{"compound": "IrCuI6", "space_group": "C2/m, monoclinic", "method": "r²SCAN+D3(BJ)", "density of states within about 0.2 eV of the Fermi energy [states/eV per atom]": 0.720}
{"compound": "Pd5Os4", "space_group": "I4/mmm, tetragonal", "method": "LDA (VWN)", "density of states within about 0.2 eV of the Fermi energy [states/eV per atom]": 1.104}
{"compound": "TaW2Ru", "space_group": "Fm-3m", "method": "WC", "density of states within about 0.2 eV of the Fermi energy [states/eV per atom]": 0.860, "average vF [10⁵ m/s]": 3.852}
{"compound": "Zr2BAs", "space_group": "Cmcm, orthorhombic", "method": "AM05", "density of states within about 0.2 eV of the Fermi energy [states/eV per atom]": 0.399}
{"compound": "Hf3Zr3PtSb2", "space_group": "P-62m", "system": "+1% biaxial strain in the (11-20) plane, other dimensions held", "method": "rMS-RPBEl", "density of states within about 0.2 eV of the Fermi energy [states/eV per atom]": 0.632}
{"compound": "PdNiCuSn", "space_group": "Pmmm", "system": "+3.6% shear strain between [001] and [010]", "method": "DFT (r2SCAN)", "density of states within about 0.2 eV of the Fermi energy [states/eV per atom]": 0.412, "average vF [10⁵ m/s]": 6.205, "strain energy per atom [meV/atom]": 3.238, "tangential stress [GPa]": 2.165}
{"compound": "MoP", "space_group": "P-6m2, hexagonal", "system": "(11-20)-plane biaxial strain: +2%", "method": "MS1", "density of states within about 0.2 eV of the Fermi energy [states/eV per atom]": 0.378, "average vF [10⁵ m/s]": 6.340, "strain energy per atom [meV/atom]": 16.51, "average in-plane normal stress (+ tensile, − compressive) [GPa]": 9.225}
{"compound": "NiTi2ZrSi4", "space_group": "Pm, monoclinic", "system": "-3.6% biaxial (001) strain at constant perpendicular cell length", "method": "DFT-PBEsol", "density of states within about 0.2 eV of the Fermi energy [states/eV per atom]": 0.529, "strain energy per atom [meV/atom]": 51.05, "average in-plane normal stress (+ tensile, − compressive) [GPa]": -16.17}
{"compound": "AuPd3Fe", "space_group": "Cmcm, orthorhombic", "method": "hybrid DFT (HSE06)", "density of states within about 0.2 eV of the Fermi energy [states/eV per atom]": 0.314, "spin polarization around the Fermi energy [%]": -31.55, "largest local magnetic moment (spin contribution) [μ_B]": 3.830}
{"compound": "Ag2TaHf5", "space_group": "P-4m2, tetragonal", "system": "ε = +2.4% along [001], all other strain components zero", "method": "DFT (r2SCAN)", "density of states within about 0.2 eV of the Fermi energy [states/eV per atom]": 0.877, "strain energy per atom [meV/atom]": 8.815, "uniaxial stress (tension positive) [GPa]": 5.710}
{"compound": "Ag3Co4", "space_group": "R-3m, rhombohedral", "system": "ε = +1.5% along [11-20], all other strain components zero", "method": "DFT (r2SCAN)", "density of states within about 0.2 eV of the Fermi energy [states/eV per atom]": 0.626, "spin polarization around the Fermi energy [%]": -58.97, "largest local magnetic moment (spin contribution) [μ_B]": 2.005, "strain energy per atom [meV/atom]": 2.308, "uniaxial stress (tension positive) [GPa]": 3.443}
{"compound": "CaLaPt2Si4", "space_group": "Amm2", "system": "on the lattice of CaLaNi2Si4", "method": "DFT-PBEsol", "density of states within about 0.2 eV of the Fermi energy [states/eV per atom]": 0.343, "Hill shear modulus [GPa]": 65.42, "Hill Young's modulus EH [GPa]": 175.2, "VRH Poisson's ratio": 0.339, "polycrystalline longitudinal elastic wave velocity vl [km/s]": 5.681, "transverse sound velocity vt of the polycrystalline aggregate [km/s]": 2.803}